1. NaSn6Ge24TcTe32 (Cm): r2SCAN+rVV10 enthalpy of formation -0.08 eV/atom
2. Ba4AgTa3O12 (R-3): DFT-r2SCAN enthalpy of formation -3.05 eV/atom
3. Pd18P23S13 (P1): DFT-r2SCAN enthalpy of formation -0.48 eV/atom
4. rhombohedral CsGe₄Ni₃ (R3̄m, No. 166), spin-restricted: r2SCAN+rVV10 enthalpy of formation -0.19 eV/atom